Computed values

bare monoclinic HfO2(-111), surface O atom (bonded to 2 Hf, and to C of the adsorbate; level with the adsorbate-free surface's top heavy atom) beside intact adsorbed EtCOOH, coverage 0.76 per nm² by r2SCAN ΔSCF on r2SCAN+rVV10 geometries (remark: its lab check passed, but had no case like this; at best metastable, as a reacted form is lower; a bond of the surface opens) => O 1s core-level binding energy (CLBE, from the surface's pre-adsorption vacuum level, aligned to one measured peak) 536.79 eV, ΔBE(O 1s) vs. the substrate peak 1.31 eV, O 1s initial-state shift vs. the substrate line 0.68 eV, screening component of the substrate-referenced oxygen 1s binding-energy shift 0.63 eV
hydroxylated α-cristobalite SiO2(101) (single silanols, 4.9 OH/nm²), surface O atom (bonded to Si, and to Sn of the adsorbate; 0.3 Å below the adsorbate-free surface's top heavy atom) beside the adsorbed product of the step O-SnCl* + Sb(SiMe3)3 → O-Sn(Sb(SiMe3)2)* + SiMe3Cl (earlier: SnCl2 binds at O-H and loses Cl as HCl), adsorption density 0.61 nm⁻² by HSE06 ΔSCF on r2SCAN+rVV10 geometries (remark: its lab check passed, but had no case like this; the product may have lower forms; less sure, as electrons probably drifted into a level that the hole pulls down) => O 1s core-level binding energy (CLBE, from the surface's pre-adsorption vacuum level, aligned to one measured peak) 535.85 eV, ΔBE(O 1s) vs. the substrate peak -2.10 eV